We ran LDA on SbNbO4 (P4/mmm) (remark: doubtful) and found that its average DOS within approximately ±0.2 eV of the Fermi level is 0.294 states/eV per atom.
We ran revPBE on PbCdSTe (P4/mmm) (pressurized to 1 GPa) and found that its average DOS within approximately ±0.2 eV of the Fermi level is 0.139 states/eV per atom.
We ran LAK on SnSi2 (P6/mmm) and found that its average DOS within approximately ±0.2 eV of the Fermi level is 0.524 states/eV per atom and its average Fermi velocity is 11.54 10⁵ m/s.
When L21 Ni2ZnGe (pressurized to 3 GPa) is calculated with GGA-PBEsol, the average DOS within approximately ±0.2 eV of the Fermi level is 0.457 states/eV per atom and the average Fermi velocity is 6.590 10⁵ m/s.
When rock-salt CdTe (Fm-3m) is calculated with GGA-PBE, the average DOS within approximately ±0.2 eV of the Fermi level is 0.443 states/eV per atom and the average Fermi velocity is 5.308 10⁵ m/s.
When 1T-CoTe2 is calculated with rev-vdW-DF2, the average DOS within approximately ±0.2 eV of the Fermi level is 0.510 states/eV per atom and the average Fermi velocity is 5.674 10⁵ m/s.
When Pd2NiPtGe4 (Pm) (-1.6% biaxial strain in the (001) plane) is calculated with GGA-PBEsol, the average DOS within approximately ±0.2 eV of the Fermi level is 0.337 states/eV per atom, the energy difference ΔE with respect to the unstrained lattice is 5.239 meV/atom and the average in-plane stress (σ_xx + σ_yy)/2 (tensile > 0) is -3.363 GPa.
We ran GGA-PBEsol on Ni4AgCuSn2 (P4/mmm) (under uniaxial strain of -1% in the [100] direction) and found that its average DOS within approximately ±0.2 eV of the Fermi level is 0.578 states/eV per atom, its energy difference ΔE with respect to the unstrained lattice is 0.149 meV/atom and its uniaxial stress (+ tensile, − compressive) is -0.544 GPa.